Simulation summary

[DFT (PBEsol)] intergranular diffusion of Pd in fcc Au along the (321)[-111] symmetric tilt CSL boundary (Σ7) (remark: the same calculation in r2SCAN missed its lab check): energy of substitutional Pd relative to the lowest-energy Pd configuration there = 0.00 eV, ΔE(Pd_Au–V_Au) vs. the lowest-energy Pd configuration there = 0.37 eV, ΔE of the Pd interstitial or interstitialcy vs. the most stable Pd configuration there = 0.73 eV